Formula & Space group & System & Functional & Remark & γ_surf [J/m2] \\
\hline
AgCoY₂Sb₂ & R3m, no. 160 & (112̄0) surface, 4.6-Å-thick slab & DFT (PBEsol) & - & 1.14 \\
In₂Ni & I4/mcm, no. 140 & (101) surface, 8.4-Å-thick slab & PET-OMat-S (machine-learned potential) & - & 0.64 \\
Cu₂Co & I4/mmm, no. 139 & (001) surface, 22.0-Å-thick slab & PET-OMat-S (machine-learned potential) & - & 1.59 \\
Al4PAs2Sb & P3m1 & (11-20) surface, 10.2 Å film & vdW-DF-cx & doubtful: it includes the strain energy of another functional's geometry & 0.76 \\